Calculated properties

HgZnSe2 (mercury zinc selenide) (P3m1, #156)
functional: Stillinger-Weber (force field)
lowest optical phonon at the zone centre (negative if imaginary): 56.38 cm⁻¹